According to r²SCAN+U, orthorhombic MgZnMnO4 (#74) (temperature: 300 K) has a wavenumber below which modes carry 50% of the heat in a polycrystal with 100 nm grains of 111 1/cm and a wavenumber below which modes carry 90% of the heat in a polycrystal with 100 nm grains of 338 1/cm.

At the r²SCAN level, tetragonal SrNiSi3 (#107) shows an rms thermal displacement of Sr atoms parallel to c at 298 K of 0.079 Å, an rms thermal displacement of Sr atoms normal to the c axis at 298 K of 0.076 Å, an rms thermal displacement of Ni atoms parallel to c at 298 K of 0.070 Å, an rms thermal displacement of Ni atoms normal to the c axis at 298 K of 0.072 Å, an rms thermal displacement of Si atoms parallel to c at 298 K of 0.075 Å and an rms thermal displacement of Si atoms normal to the c axis at 298 K of 0.087 Å.

At the r²SCAN level, rhombohedral SrCa2WO6 (#146) (temperature: 600 K) shows a lattice thermal conductivity (κl) along [100] of 2.1 W m⁻¹ K⁻¹, a b-axis lattice thermal conductivity of 2.1 W m⁻¹ K⁻¹ and a c-axis phonon thermal conductivity kph of 1.9 W m⁻¹ K⁻¹.

At the r²SCAN + SOC level, orthorhombic Cu2SO4 (#70) shows an electrical conductivity per relaxation time σ/τ of the undoped material at 900 K of 0.00075 ×10¹⁸ per Ω m s.

According to HSE, monoclinic Ba2(PO4)I (#14) has an ε_inf of 2.95, an optical index n of 1.72, an optical birefringence of 0.043, a reflectivity below the band gap of 0.070 and an electronic part of the polarisability (αel) of 17.0 Å³ per formula unit.

According to r²SCAN, LaSb3O9 (Cmcm) has a La-projected mean phonon frequency of 117 1/cm, a Sb-projected mean phonon frequency of 245 1/cm and an O-projected mean phonon frequency of 462 1/cm.

According to r²SCAN, hexagonal GaZr4N3 (#194) has an average second-order on-site IFC of Ga atoms of 86 N/m, an average second-order on-site IFC of Zr atoms of 234 N/m and an average second-order on-site IFC of N atoms of 196 N/m.

According to r²SCAN+rVV10, Ba2ZnS3 (Pnma) has a Ba-projected mean phonon frequency of 92 1/cm, a Zn-projected mean phonon frequency of 140 1/cm and a S-projected mean phonon frequency of 211 1/cm.

At the r²SCAN level, triclinic SrAg2GeSeS3 (#1) (remark: signs depend on the cell's orientation) shows a piezoelectric charge constant (d31) of -5.0 pC/N, a piezoelectric charge constant (d32) of -3.1 pC/N, a piezoelectric charge constant (d33) of 9.7 pC/N, a piezoelectric charge constant (d34) of 8.2 pC/N, a piezoelectric charge constant (d35) of -5.5 pC/N and a piezoelectric charge constant (d36) of -11.0 pC/N.

At the r²SCAN level, rhombohedral AgHg3SbO6 (#167) shows an rms thermal displacement of O atoms parallel to c at 298 K of 0.129 Å and an rms thermal displacement of O atoms normal to the c axis at 298 K of 0.113 Å.

At the r²SCAN+rVV10 level, orthorhombic Cs2CdTe2 (#72) (temperature: 300 K) shows a median mean free path of heat-carrying phonons of 13 nm, a median group speed of heat-conducting phonon modes of 1.2 km s⁻¹ and a τ_median of heat-conducting phonons of 7.4 ps.

At the r²SCAN level, monoclinic CaN (#12) shows an average second-order on-site IFC of Ca atoms of 124 N/m and an average second-order on-site IFC of N atoms of 234 N/m.

At the r²SCAN+U level, perovskite NaUO3 shows a formation energy of -3.12 eV/atom. As measured, it has a formation enthalpy of -1494.9 kJ/mol (298.15 K, solution calorimetry).

According to r²SCAN+U and HSE06, monoclinic Mg2V3O8 (#12) has an ε_inf of 4.54, a lattice contribution to the static dielectric constant of 20.2, an optical index n of 2.13, an optical birefringence of 0.441, a reflectivity below the band gap of 0.131 and an electronic part of the polarisability (αel) of 17.8 Å³ per formula unit.

According to r²SCAN+U, Sr3Fe2PdO9 (P-3m1) has a volume per atom of 11.7 A^3/atom.

According to r²SCAN, monoclinic Ca5Si2N6 (#15) has a Ca-projected mean phonon frequency of 212 1/cm, a Si-projected mean phonon frequency of 512 1/cm and a N-projected mean phonon frequency of 497 1/cm.